According to HSE, a Si atom (bonded to 4 O at 1.61 to 1.62 Å; 4.9 Å into the amorphous SiO2 from the interface) in a stack of Si(111) with an overlayer of SiO₂ (model 2) (remark: one small model of the interface) has a ground-state Si partial charge from intrinsic atomic orbitals of 1.85 e.